DFT results

calcite-type ScBO3 (R-3c), at 3 GPa by HSE06 -> theoretical energy gap 6.44 eV
Rb4ICl3 (Pm-3m) by PBE -> volume 42.0 Å^3/atom